Simulation summary

SnSb₂Te₄ (R3̄m, no. 166), two-dimensional structure, 1L | rev-vdW-DF2 | formation energy: -0.13 eV/atom
GeCSi₆ (Cm, no. 8), (010) face, thickness t = 7.4 Å | GGA-PBEsol | computed band gap: 0.00 eV
half-Heusler TiPtGe (F-43m), (110) surface, 4.2 Å film | GGA-PBE | mean distance to the nearest neighbour: 2.481 Å | distance between the film's outermost nuclei: 2.322 Å | shortest distance between two atoms: 2.416 Å
In₃Al₂GaN₆ (Cm, no. 8), (010) face, thickness t = 14.9 Å | GGA-PBEsol | ionization energy: 5.20 eV
TiNiGe₂ (Pmn2₁, no. 31) | GGA-PBE | lattice constant a: 3.914 Å | lattice constant b: 5.906 Å | lattice constant c: 5.201 Å | density: 6.955 g/cm³ | mean distance to the nearest neighbour: 2.473 Å | shortest distance between two atoms: 2.433 Å
IrNiSi₂ (Pmc2₁, no. 26) | PET-OMat-S (machine-learned potential) | shear modulus (Hill average): 82.32 GPa | Young's modulus (Hill average): 215.2 GPa | Poisson's ratio (Hill average): 0.307 | longitudinal speed of sound in a polycrystal: 5.559 km/s | transverse speed of sound in a polycrystal: 2.932 km/s | elastic Debye temperature: 411.8 K
Ru₂PtNi (P4mm, no. 99), (110) face, thickness t = 3.8 Å | GGA-PBE | mean distance to the nearest neighbour: 2.471 Å | distance between the film's outermost nuclei: 1.987 Å | shortest distance between two atoms: 2.430 Å
VOCl (vanadium oxymonochloride) (Pmmn, no. 59) | DFT-LDA | density of states within about 0.2 eV of the Fermi level: 0.863 states/eV per atom | spin polarisation near the Fermi level: 98.69 % | largest spin moment on one atom: 1.855 μB; vs experimental value: ordered moment = 1.48 μB (orthorhombic, for V, 4 K)
ScTaPb₂Ge₂ (C2, no. 5) | r²SCAN (remark: doubtful: it includes the strain energy of another functional's geometry) | energy of mixing from ScTaGe4 and ScTaPb4 in the F222 structure: 92.68 meV/atom
FeSi-type ruthenium monosilicide, Ni replacing Ru, substituted fraction x = 1/16 | GGA-PBE | computed gap between filled and empty levels: 0.000 eV
Mg₂ZnO₃, thin (101̄0)-oriented layer, film thickness ~10 Å, {211}-oriented with respect to the parent cubic axes, Cd in place of the outermost Mg | GGA-PBEsol | mean distance to the nearest neighbour: 2.062 Å | height between the outermost atoms: 9.866 Å | distance from a replaced site to the nearest atom of the rest of the film: 2.182 Å
TiSnSi₂O₈ (P3, no. 143) | rigid-ion Morse (force field) (remark: doubtful: the cell and its end members may not have kept one structure) | energy of mixing from TiSiO4 and SnSiO4 in the P321 structure: -1.084 meV/atom
Mg₂SnGeN₄ (Pc, no. 7) | optB86b-vdW | mean electron effective mass: 0.20 m_e
MoP (molybdenum monophosphide) (P3m1, no. 156), -0.8% biaxial strain in the (0001) plane | rSCAN | density of states within about 0.4 eV of the Fermi level: 0.368 states/eV per atom
Cd₆SSe₅ (R3, no. 146), Sb replacing Cd (site 1 of 4), substituted fraction x = 1/12 | GGA-PBEsol | substitution energy: 2.18 eV
VMoC (Cm, no. 8), +1% biaxial strain in the (112̄0) plane | GGA-PBEsol | density of states within about 0.4 eV of the Fermi level: 0.512 states/eV per atom
InAlPSb (Pm) | DFT-LDA | shear modulus (Hill average): 30.60 GPa | Young's modulus (Hill average): 78.93 GPa
TaNbCN (R3m, no. 160), (112̄0) face, thickness t = 9.4 Å | GGA-PBEsol | density of states within about 0.2 eV of the Fermi level: 0.452 states/eV per atom
Ti₂HfCN₂ (Imm2, no. 44), Nb replacing Ti (site 2 of 2), substituted fraction x = 1/10 | r²SCAN | lattice constant a: 3.110 Å | lattice constant b: 4.369 Å | lattice constant c: 9.350 Å | mean distance from the doped site to its 6 nearest neighbours: 2.221 Å | change in volume per atom: 0.766 %
2H-stannic sulfide, two-dimensional structure, 1L | r2SCAN+D3(BJ) | computed smallest direct gap: 2.169 eV; vs experimental value: bulk SnS2 (CdI2 type, P-3m1): smallest direct gap = 2.88 eV (single crystal, forbidden direct transitions, optical absorption)
ZrPtSe₃Te (Cm, no. 8), two-dimensional structure, thickness of 2 layers | PBE+D3(BJ) | density of states within about 0.2 eV of the Fermi level: 0.251 states/eV per atom
Rb2AgInBr6 (Fm-3m) | GGA-PBE | volume: 34.6 Å³/atom
WN (tungsten mononitride) (P6₃mc, no. 186), (101̄0) face, thickness t = 7.6 Å | GGA-PBE | surface energy: 1.31 J/m2
GeSiN2O (Cm), (010) surface, 4.5 Å film | GGA-PBEsol | mean distance to the nearest neighbour: 1.684 Å | distance between the film's outermost nuclei: 4.221 Å | shortest distance between two atoms: 1.630 Å